Simulation summary

Q: What does GGA-PBEsol give for LiCa6Ni5N6 [P2/m]?
A: The modulus of elasticity in shear is 53 GPa and the elastic modulus (E) is 137 GPa.

Q: What does r²SCAN+U give for monoclinic Ba₂BiGaO₅ [P2₁, monoclinic]?
A: The formation energy from the elements is -2.39 eV/atom.

Task: estimate the r²SCAN result for SrMo2O4 [P42/mmc].
Answer: formation energy from the elements -2.18 eV/atom

Task: estimate the r²SCAN result for hexagonal YTi₃Mo₂Fe₁₂ [P6̄2m, hexagonal].
Answer: modulus of elasticity in shear 83 GPa and elastic modulus (E) 209 GPa